r²SCAN predicts that Ni5Zn2Ga in I4/mmm, no. 139 has a field gradient Vzz (Zn) of -1.02 ×10²¹ V/m², a field gradient's asymmetry (Zn) of 0.00, a quadrupole coupling size (Zn) of 3.00 MHz, a highest NQR line (Zn) of 0.899 MHz and a field gradient Vzz (Ga) of -0.04 ×10²¹ V/m².